Task: estimate the WC result for cubic K2MoCl6 (potassium hexachloromolybdate(IV)) (Fm-3m).
Answer: density of states within about 0.2 eV of the Fermi level 0.571 states/eV per atom, spin polarisation near the Fermi level 100 % and largest spin moment on one atom 1.561 μB

Task: estimate the LAK result for cubic PtMn3 (Pm-3m) (remark: not the ground state).
Answer: density of states within about 0.2 eV of the Fermi level 0.697 states/eV per atom, mean Fermi velocity 3.349 10⁵ m/s, spin polarisation near the Fermi level -68.25 % and largest spin moment on one atom 4.051 μB
Experimentally, it has an ordered moment of 3 μB (Cu3Au type, for Mn, 77 K, atomically ordered).